Computed values

With DFT-HSE06, we obtain for the (010) surface of SnCr2Ag2S6 in C2/m, no. 12 (10.7 Å thick layer) an ionization potential of 6.3 eV. Calculations on the (010) surface of InAlPSb in Cc (8.5 Å film) with DFT-r2SCAN yield an ionization potential of 5.3 eV. Calculations on the (100) surface of HgCd2S2Te in I-4m2, no. 119 (6.5 Å thick layer) with DFT-r2SCAN yield an ionization potential of 5.4 eV. With DFT-PBEsol, we obtain for the (11-20) surface of delafossite CuAlO2 in R-3m (5.7 Å film) an ionization potential of 4.7 eV. With DFT (LDA), we obtain for the (110) surface of Cu3YLa2O6 in C2/m, no. 12 (7.2 Å thick layer) an ionization potential of 4.4 eV. Calculations on the (110) surface of V2Ga2O7 in C2/m, no. 12 (4.9 Å thick layer) with DFT-r2SCAN yield an ionization potential of 5.0 eV. Calculations on a freestanding sheet of ZrICl in C2/m, no. 12 (layer count 2) with rVV10 yield an ionization potential of 4.3 eV. With r2SCAN+D4, we obtain for the (100) surface of Na2FrP in Pmmn, no. 59 (9.9 Å thick layer) an ionization potential of 2.8 eV. With DFT-HSE06, we obtain for the (001) surface of Sr3In2P4 in Pnnm (6.4 Å film) an ionization potential of 4.2 eV. With HISS+SOC, we obtain for the (100) surface of AlInBaTe4 in P4/nbm, no. 125 (12.8 Å thick layer) an ionization potential of 6.0 eV. With DFT-PBEsol, we obtain for a film, in (001) orientation, of CaO2 (thickness ≈ 14 Å, Sr substituted for the outermost Ca) an ionization potential of 2.9 eV. With HSE06+D3(BJ), we obtain for a freestanding sheet of Ga4Se3S in C2/m, no. 12 (layer number N = 1) (remark: doubtful) an ionization potential of 6.4 eV. Calculations on the (11-20) surface of HgNaF3 in R3c, no. 161 (11.7 Å thick layer) with r2SCAN+D3(BJ)-ATM yield an ionization potential of 7.6 eV. Calculations on a freestanding sheet of SnFBr in P21/m, no. 11 (layer count 3) with rVV10 (remark: doubtful: the cells may differ in a second way, such as a distortion that only some of them made, so their differences needn't come from the stated change) yield an ionization potential of 5.6 eV. With DFT (LDA), we obtain for the (010) surface of Al2AsSb in Pmc21 (21.7 Å film) an ionization potential of 5.0 eV. Calculations on the (11-20) surface of KZnSb in P-6m2 (11.2 Å film) with r2SCAN+SOC yield an ionization potential of 3.8 eV. With DFT (LDA), we obtain for a freestanding sheet of Sn2ZrSe6 in P-31m, no. 162 (layer number N = 1) an ionization potential of 6.3 eV. With DFT-HSE06, we obtain for the (110) surface of TiPtO4 in I41md (13.8 Å film) an ionization potential of 8.0 eV. With HISS, we obtain for a film, in (010) orientation, of LaAcS4 (roughly 8 angstroms thick, using the ordered phase's crystallographic axes, outermost actinium atoms replaced by lutetium) an ionization potential of 5.6 eV. With DFT-r2SCAN, we obtain for the (010) surface of Al2Ga3P2Sb3 in Cm, no. 8 (6.2 Å thick layer) an ionization potential of 5.2 eV. With DFT-HSE06, we obtain for a sheet of ZrWMoS6 an ionization potential of 6.6 eV. With DFT-r2SCAN, we obtain for the (100) surface of PtGeS in Pca21, no. 29 (5.9 Å thick layer) an ionization potential of 5.9 eV. With DFT-PBEsol, we obtain for the (010) surface of Zn3CdS2Se2 in Cm, no. 8 (5.9 Å thick layer) an ionization potential of 5.8 eV. Calculations on a freestanding sheet of MoZnF6 with HISS yield an ionization potential of 8.8 eV.